Computed values

Formula & Space group & Functional & Result \\
\hline
Cu4In3AlSe8 (copper indium aluminum selenide) & P1 & r2SCAN meta-GGA & E_hull 3 meV per atom; atomisation energy per atom 3.52 eV per atom; ρ_calc 5.48 g cm⁻³ \\
Y5Nb2O12 (yttrium niobium oxide) & C2/m & r2SCAN meta-GGA & E_hull 17 meV per atom; atomisation energy per atom 7.14 eV per atom; ρ_calc 5.35 g cm⁻³ \\
LiVI4 & P-1 & r²SCAN+U+rVV10 & E_hull 9 meV per atom; ρ_calc 4.89 g cm⁻³; energy of formation including the spin-orbit interaction -0.821 eV per atom \\
struvite-type TlMgAsO4·6H2O & - & r²SCAN+rVV10 & E_hull 0.0 meV per atom; atomisation energy per atom 3.85 eV per atom; ρ_calc 3.30 g cm⁻³; energy of formation including the spin-orbit interaction -1.297 eV per atom \\